Calculated properties

transition state of the gas-phase abstraction Cu(hfac)(vtms) + OH → Cu(Si(CH2)(CH3)2(CHCH2))(hfac) + H2O, doublet path; hfac: hexafluoroacetylacetonate, vtms: vinyltrimethylsilane, SiC5H12; ωB97X-D3(BJ); imaginary frequency magnitude: 1372 cm^-1; additional inter-reactant Cu–O bond distance: 1.95 Å; Mayer bond order for the additional inter-reactant Cu-O bond: 0.65; Hirshfeld partial charge summed over the first reactant's atoms: 0.20 e; net spin population on the first reactant fragment: 0.86
the transition state of the gas-phase ligand exchange BBr3 + BCl3 → BBr2Cl + BBrCl2, singlet path, step 1 of 2; ωB97X-D3(BJ); imaginary frequency magnitude: 244 cm^-1; Hirshfeld partial charge summed over the first reactant's atoms: -0.03 e
transition state of the gas-phase abstraction Mo(PhEt)2 + CH3 → Mo(cyclo[C(CH2CH2)CHCHCHCHCH])(PhEt) + CH4, doublet path; PhEt: ethylbenzene; ωB97X-D3(BJ); imaginary frequency magnitude: 1793 cm^-1; Hirshfeld partial charge summed over the first reactant's atoms: 0.03 e; net spin population on the first reactant fragment: 0.51
TS for the homogeneous vapor-phase exchange of ligands that converts SnCl2 and SiH2I2 into SnClI and SiH2ClI, on the singlet surface; ωB97X-D3(BJ); imaginary frequency magnitude: 132 cm^-1; Hirshfeld partial charge summed over the first reactant's atoms: 0.01 e
the first transition state in the aqueous cleavage of the Ta-O bond of TaO(OH)2-OTaO(OH)2 (a cluster model of Ta2O5) by H3PO4, 3 further explicit waters, etchant at 1 mol/L, a path on which the metal first binds the new group; at this point: Ta-O forms; B3LYP-D4/C-PCM; imaginary frequency magnitude: 95 cm^-1
transition state for conversion of Ti(CH3O)2Br2 and CH3OH into Ti(CH3O)3Br and HBr by homogeneous vapor-phase protonolysis, on the singlet surface; ωB97X-D3(BJ); imaginary frequency magnitude: 465 cm^-1; Hirshfeld partial charge summed over the first reactant's atoms: -0.09 e
TS for the homogeneous vapor-phase exchange of ligands that converts WHF5 and BH3 into WH2F4 and BH2F, reaction step 2 of 2 on the singlet potential energy surface; ωB97X-V; imaginary frequency magnitude: 150 cm^-1; Hirshfeld partial charge summed over the first reactant's atoms: -0.03 e
transition state of the gas-phase ligand exchange Rh(Me-amd)(CO)2 + SiH3N(CH3)2 → Rh(N(CH3)2)(CO)2 + SiH3N(C(CH3)(NCH3))(CH3), singlet path, step 1 of 2; Me-amd: N,N'-dimethylacetamidinate; ωB97X-D3(BJ); imaginary frequency magnitude: 62 cm^-1; Hirshfeld partial charge summed over the first reactant's atoms: -0.04 e
transition state for conversion of Sn(CH3)4 and HCOOH into Sn(HCOO)(CH3)3 and CH4 by homogeneous vapor-phase protonolysis, on the singlet surface; ωB97X-D3(BJ); imaginary frequency magnitude: 1181 cm^-1; Hirshfeld partial charge summed over the first reactant's atoms: 0.22 e
transition state of the gas-phase oxygen transfer Rh(hfac)(CO)2 + N2O → RhO(hfac)(CO)2 + N2, triplet path; hfac: hexafluoroacetylacetonate; ωB97X-D3(BJ); imaginary frequency magnitude: 599 cm^-1; Hirshfeld partial charge summed over the first reactant's atoms: 0.35 e; net spin population on the first reactant fragment: 0.73
transition state of the gas-phase protolysis SiI(CH3)2(N(CH3)2) + HI → SiI2(CH3)(N(CH3)2) + CH4, on the singlet surface; ωB97X-D3(BJ); imaginary frequency magnitude: 161 cm^-1; additional inter-reactant Si–H bond distance: 1.93 Å; Mayer bond order for the additional inter-reactant Si-H bond: 0.16; Hirshfeld partial charge summed over the first reactant's atoms: 0.48 e
gas-phase TS connecting the reactants Si(OCH3)3(CH2CH2CH3) and cyclo[NHSiH2NHSiH2] with the product Si(OCH3)2(CH2CH2CH3)(NHSiH2NHSiH2OCH3), singlet path, step 1 of 2; second reactant: a molecular model of a silazane ring of two Si; surface modeled: silicon nitride; ωB97X-D3(BJ); imaginary frequency magnitude: 108 cm^-1; Hirshfeld partial charge summed over the first reactant's atoms: 0.07 e
transition state of the gas-phase protolysis WH2Cp2 + CH3CH2OH → WH2(CH3CH2O)Cp + CpH, on the singlet surface; ωB97X-D3(BJ); imaginary frequency magnitude: 1323 cm^-1; Hirshfeld partial charge summed over the first reactant's atoms: 0.02 e
the transition state of the gas-phase protolysis Mo((CH3)3CN)2(N(CH3)2)2 + CH3OH → Mo((CH3)3CN)2(N(CH3)2)(CH3O) + HN(CH3)2, singlet path; ωB97X-D3(BJ); imaginary frequency magnitude: 647 cm^-1; Hirshfeld partial charge summed over the first reactant's atoms: 0.08 e